| Formula | System | Method | Remark | Result |
|---|---|---|---|---|
| OH-terminated amorphous TiO2 (4.1 OH nm⁻²) | reaction O-H* + HfCl4 → O-HfCl3* + HCl at a full inhibitor layer of pyridine (bound by pyridine + H* → C5H6N*; 1.4 per nm²), 1.46 nm² cell | rev-vdW-DF2//r2SCAN+rVV10 | not checked against measurements; from a constrained structure, not a true saddle; includes a rearrangement of the surface; one patch of a glass that a learned potential made; the reference layer relaxed to a lower form | transition-state level, with the zero of energy at the separated reactants -1.00 eV; surface reaction barrier starting from the adsorbed state 0.31 eV; shift of the transition-state energy by the inhibitor, inhibited less uninhibited surface, each at its best site 0.17 eV |
| neutral Zr atom interacting with a neutral La atom in vacuum | lowest electronic state found, relative to the separate atoms | scalar-relativistic LDA | not checked against measurements | E_int at R = 0.35 Å 8534.7 eV; E_int at R = 0.4 Å 5856.5 eV; E_int at R = 0.45 Å 4201.8 eV; E_int at R = 0.5 Å 3110.8 eV; E_int at R = 0.6 Å 1772.9 eV; E_int at R = 0.7 Å 1024.2 eV |
| gaseous Te(NHMe)2 | name: bis(methylamido)tellurium | ωB97M-V without VV10//ωB97X-D3(BJ) | - | μ 1.82 D |
| otherwise H-terminated Si(001)-(2×1) | reaction SiH2CH3* + H* → SiH2* + CH4(g) (elimination from an adsorbed fragment; the group's CH3 leaves with the other site's H) at neighbouring atoms of two dimers in one row (Si-SiH2CH3 and Si-H), 2.36 nm² cell | rev-vdW-DF2//r2SCAN+rVV10 | not checked against measurements | reaction energy to separated products at the most favorable site found 0.91 eV |